Calculated properties

[r²SCAN+D3(BJ)] Ta2Te3 (P21/m), two-dimensional crystal, 1 layer: work function = 4.4 eV
[PET-OMat-S (machine-learned potential)] Ca2LaGa6 (P-31m), neutral Ca monovacancy (V_Ca), 54-atom cell, from the pure elements (remark: doubtful): E_f = 2.8 eV
[OFR2] Ta3Nb2Ge (Cmmm) (remark: doubtful: it includes the strain energy of another functional's geometry): enthalpy of formation = -0.1 eV per atom
[MS0] Mg2Au2Ag3(100) (C2/m), 13.2 Å film (remark: doubtful: it includes the strain energy of another functional's geometry): specific surface energy = 1.2 J/m2
[DFT-PBEsol] MoRuGe(11-20) (P-6m2), 10.5 Å film: specific surface energy = 2.5 J/m2
[r²SCAN+SOC] SrIr2As2(100) (I4/mmm), 8.1 Å film: computed bandgap = 0.0 eV
[DFT-HSE06] Hf5Sn3 (P63/mcm), Nb at the Hf position (Nb_Hf) (8-fold site), 1 in 20: ΔE_sub = 0.0 eV
[DFT-PBEsol] K2TiF5(100) (Immm), 9.9 Å film: net spin moment = 0.1 μB/atom